When sulfur on the selenium site (next to 1 Hf and 2 Ta) in a sheet of HfTaPtSe6 (1-in-18 replacement) is calculated with GGA-PBE, the substitution energy is -0.39 eV. We ran GGA-PBE on zirconium on the niobium site in Cr3Si-type Nb3Pt (1-in-24 replacement) and found that its density of states within about 0.4 eV of the Fermi level is 1.006 states/eV per atom. When fluorine on the carbon site (site 2 of 2) in ε-Fe2N-type W2C (1-in-9 replacement) is calculated with GGA-PBE (remark: doubtful: it includes the strain energy of another functional's geometry), the substitution energy is 1.17 eV. We ran r²SCAN on indium on the germanium site (site 2 of 2) in HfZrGe2O8 (No. 5) (1-in-4 replacement) and found that its theoretical widest gap near the Fermi level is 4.615 eV and its theoretical gap between filled and empty levels is 0.000 eV.